Calculated properties

compound; symmetry; case; theory; remark; result; observed
Si4Ge3Sn; Pm; neutral Si vacancy (site 3 of 4), under +0.75% of biaxial strain in the (100) plane (on the ordered crystal's own axes), 32-atom cell, from the pure elements; DFT-PBEsol; doubtful: it includes the strain energy of another functional's geometry; formation energy 1.52 eV; -
ordered BiBrCl0.5I1.5; -; two-dimensional crystal; HSE06@PBE; doubtful; electron affinity 3.85 eV; -
(1 1 0) vacancy-ordered double perovskite Cs2PbCl6 surface; -; film thickness 11.5 Å; HSE06@PBE; -; ionization energy 8.29 eV; -
RhCo; -; (100) film, about 8 Å thick ({0001} on the underlying hexagonal axes), with Ru for the outermost Co; DFT-PBEsol; -; calculated band gap 0.00 eV; -
δ-WN; P-6m2; -; PET-MAD-S 1.6 (machine-learned potential); -; formation energy -0.19 eV/atom; formation enthalpy -24.5 kJ/mol, or -0.127 eV/atom (δ, WC-type, 298 K)
(10-10) hcp Cu surface; P63/mmc, No. 194; film thickness 10.9 Å; DFT-PBE; doubtful: it includes the strain energy of another functional's geometry; surface energy 1.75 J/m2; Cu (Fm-3m): mean surface energy 1.67 J/m² (solid-vapour, used for boundary data at 1065 C)
(11-20) ordered Cs0.5Rb0.5Cl0.5I0.5 surface; R3m, No. 160; film thickness 5.1 Å; LAK; -; calculated band gap 4.26 eV; -
VCl3; -; two-dimensional crystal; DFT-PBEsol; -; work function 5.71 eV; -
1T-HfSe2; P-3m1; sheet, 2 layers; MS2; -; ionization energy 5.70 eV; -
Ga5AlP6; P3m1; neutral P-on-Ga antisite (site 2 of 5), 36-atom cell, from the pure elements; DFT-PBE; -; formation energy 2.60 eV; -
ordered Al0.25In0.5Ga0.25N; P-42m, No. 111; -; r²SCAN+D3(BJ); -; bulk modulus 172 GPa; -
Ga4Al2N5P; P3m1, No. 156; -; DFT (LDA); -; density of states within about 0.4 eV of the Fermi level 0.052 states/eV per atom; -
Ba2TiVO6; P4/mmm, No. 123; -; WC; -; volume 12.3 Å³/atom; -
(0 1 0) NbWMo2 surface; Cmmm, No. 65; film thickness 6.7 Å; DFT-PBEsol; -; density of states within about 0.2 eV of the Fermi level 0.990 states/eV per atom; -
In5GaSe6; -; two-dimensional crystal; DFT-PBE; doubtful: it includes the strain energy of another functional's geometry; formation energy -0.53 eV/atom; -
Al5In3Ga4As12; P1, No. 1; -; WC; doubtful: it includes the strain energy of another functional's geometry; energy of mixing from In2GaAs3 and Al2GaAs3 in the Cm structure 3.131 meV/atom; -
HfZrIn2; P21/m; (010) surface, 6.1 Å film; DFT-PBEsol; -; density of states within about 0.2 eV of the Fermi level 0.979 states/eV per atom; -
(0 1 0) TiPtCuAl3 surface; Amm2, No. 38; film thickness 5.5 Å; DFT-r2SCAN; -; density of states within about 0.2 eV of the Fermi level 0.533 states/eV per atom; -
zincblende Si0.5Ge0.5; -; -; PBE0@PBE; -; calculated band gap 1.75 eV; Si0.5Ge0.5 (alloy, amorphous): optical gap 1.45 eV (film, hydrogenated a-Si,Ge:H, about 50 at.% Ge, glow discharge, Tauc plot)
orthorhombic CaCl2; Pnnm; (010) surface, 16.2 Å film; r²SCAN+D3(BJ); -; ionization energy 8.15 eV; -
Sn3Si8Ge; P31m, No. 157; -; PET-OMat-S (machine-learned potential); -; bulk modulus 64 GPa; -
ordered In0.8Al0.2Sb; Cm, No. 8; -; SevenNet-l3i5 (machine-learned potential); -; volume 35.2 Å³/atom; -
CoNiSi4; I41/amd, No. 141; -; DFT-r2SCAN; -; density of states within about 0.4 eV of the Fermi level 0.182 states/eV per atom; -
CsCdIBr2; P4/mmm, No. 123; -; DFT-r2SCAN; -; highest zone-centre vibration of the computed cell 162.0 cm⁻¹; -